Calculated properties

Al5In3Ga4Te2Se10, sheet; DFT (PBEsol); alloy formation energy referenced to the corresponding In4Ga2TeSe5 and Al4Ga2TeSe5 sheets -1.102 meV per atom